Calculated properties

Formula  Symmetry  Method  Theoretical band gap [eV]
MgSnTe2  P3m1  DFT-PBEsol  1.14
BiAs3S2Te4  R3m  HISS  0.76
HfZrNi4Cu6  Immm  DFT-HSE06  0.00
CuHg2AlSe4  I-42m  r2SCANh  0.82